We ran PBEsol on the (100) surface of Sn3O4 (Pbam) (14.6 Å film) and found that its electron affinity χ is 4.31 eV.
When Cl-site O (site 2 of 4) in ordered Ga0.5Al0.5Cl2 (P21/c, monoclinic) (substitution level 1/16) is calculated with SCAN+rVV10 (remark: doubtful: it includes the strain energy of another functional's geometry), the substitutional energy is -0.25 eV.
When the (11-20) surface of Co3Zn (P-6m2) (5.0 Å film) is calculated with r²SCAN, the DOS within ~0.2 eV of EF is 0.674 states/eV per atom and the largest local magnetic moment (spin contribution) is 2.086 Bohr magnetons.
We ran rev-vdW-DF2 on a free-standing 2D crystal of CdCl2 (cadmium chloride) (R-3m, rhombohedral) (5L) and found that its electron affinity χ is 4.66 eV.
We ran r2SCAN+rVV10 on a free-standing 2D crystal of Mg2MnCl6 (magnesium manganese chloride) and found that its ionization potential (IP) is 6.92 eV.
When intermetallic RuIrCu (101) (P4/nmm, tetragonal) (10.4 Å thick) is calculated with r2SCAN+D3(BJ)-ATM, the E_surf is 2.94 J/m^2.
We ran HSE06 on intermetallic Ca3Cd4 (Immm, orthorhombic) and found that its calculated VBM–CBM gap is 0.00 eV.
We ran r²SCAN on Zn2Cd4S3Te3 (P3m1, trigonal) and found that its a-axis length is 4.293 Å and its c is 21.02 Å.
When Cl-site Se in BaO6Cl2 (Fdd2, orthorhombic) (substitution level 1/8) is calculated with HSE06, the calculated largest spacing between adjacent energy levels near the Fermi level is 4.846 eV, the calculated HOMO-LUMO gap is 2.338 eV, the net magnetic moment of the simulation cell (spin only) is 1 Bohr magnetons and the largest local magnetic moment (spin contribution) is 0.219 Bohr magnetons.
We ran HSE06 on VCrPd14 (P4/mmm) and found that its DOS within ~0.4 eV of EF is 0.653 states/eV per atom, its spin polarization near the Fermi level is 46.48 % and its largest local magnetic moment (spin contribution) is 3.541 Bohr magnetons.
We ran r2SCAN+SOC on Sr6RhSb2 (strontium rhodium antimonide) (P-62m, hexagonal) and found that its calculated VBM–CBM gap is 0.00 eV.
We ran r2SCAN+rVV10 on intermetallic NbNiCuAl (110) (F-43m, cubic) (4.2 Å thick) and found that its work function Φ is 4.57 eV.
We ran PBEsol on Si-site Ni (5-fold site) in GdCoSi3 (gadolinium cobalt silicide) (I4mm, tetragonal) (substitution level 1/15) and found that its DOS within ~0.4 eV of EF is 0.379 states/eV per atom, its spin polarization near the Fermi level is -12.06 %, its net magnetic moment of the simulation cell (spin only) is 34.49 Bohr magnetons and its largest local magnetic moment (spin contribution) is 6.939 Bohr magnetons.
When the (100) facet of CoCrAs2 (cobalt chromium arsenide) (Pmn21, orthorhombic) (10.4 Å thick) is calculated with HISS, the DOS within ~0.2 eV of EF is 0.234 states/eV per atom, the spin polarization near the Fermi level is 19.18 % and the largest local magnetic moment (spin contribution) is 3.601 Bohr magnetons.
Experimentally, BaO (Fm-3m) has a band gap of 4.2 eV (single crystal). We ran PBEsol+SOC on rock-salt BaO (Fm-3m) and found that its calculated largest spacing between adjacent energy levels near the Fermi level is 1.892 eV and its calculated HOMO-LUMO gap is 1.892 eV.
When Zn-site Sb (site 1 of 4) in Zn4Cd2SeTe5 (P1, triclinic) (substitution level 1/8) is calculated with rev-vdW-DF2, the calculated largest spacing between adjacent energy levels near the Fermi level is 0.414 eV and the calculated HOMO-LUMO gap is 0.000 eV.
When In substituting for Ir in Mo3Ir (Pm-3n) (1 in 8) is calculated with MACE-MPA-0 (machine-learned potential), the substitutional energy is 1.44 eV.
We ran optPBE-vdW on vanadium-site Sn in CsVCl6 (cesium vanadium chloride) (F-43m, cubic) (substitution level 1/4) and found that its calculated largest spacing between adjacent energy levels near the Fermi level is 0.795 eV and its calculated HOMO-LUMO gap is 0.000 eV.
When Ta-site Sn in GaTa2C MAX phase (P63/mmc, hexagonal) (substitution level 1/16) is calculated with r2SCAN+SOC, the DOS within ~0.4 eV of EF is 0.344 states/eV per atom.
We ran r²SCAN on a neutral Ag self-interstitial in intermetallic NiAuAgIn2 (P3m1, trigonal) (30-atom host supercell, chemical potentials taken from the elemental phases) (remark: doubtful: the cell, or its vacuum, may be too small for this result) and found that its energy of formation is 0.71 eV.
We ran HSE06 on the (010) facet of CsInBr3 (cesium indium bromide) (P-1, triclinic) (7.5 Å thick) and found that its ionization potential (IP) is 6.28 eV.
We ran PBEsol on a neutral Ti monovacancy in intermetallic Sc3TiIr4 (P4/mmm, tetragonal) (supercell size: 32 atoms) and found that its DOS within ~0.4 eV of EF is 0.348 states/eV per atom.
When intermetallic YRh2PdGa4 (11-20) (R-3m, rhombohedral) (4.2 Å thick) is calculated with HSE06 (remark: doubtful: it includes the strain energy of another functional's geometry), the E_surf is 1.36 J/m^2.
When Co-site Ni in AgCoF4 (silver cobalt fluoride) (P2/m, monoclinic) (substitution level 1/4) is calculated with PBEsol+DMFT, the largest long-lived d-shell local moment in the paramagnetic state is 2.853 Bohr magnetons and the highest instantaneous on-site magnetic moment of the d electrons is 2.881 Bohr magnetons.